Within HSE06, an Y atom occupying a Hf lattice site adjacent to an Y atom occupying a Hf lattice site in polar orthorhombic hafnium oxide (space group Pca2<sub>1</sub>) (charge -1, spin 1/2, about C1 symmetry, nucleus: Hf with 7 O at 2.03 to 2.28 Å, 4.51 Å from the atom with the most spin) (remark: this charge is never the stable one; the electron may be partly the host's own; the isotropic part lacks core polarization) is found to have a principal ¹⁷⁷Hf hyperfine value (smallest in size) of 0.28 MHz, a principal ¹⁷⁷Hf hyperfine value (middle in size) of 0.45 MHz and a principal ¹⁷⁷Hf hyperfine value (largest in size) of 6.91 MHz.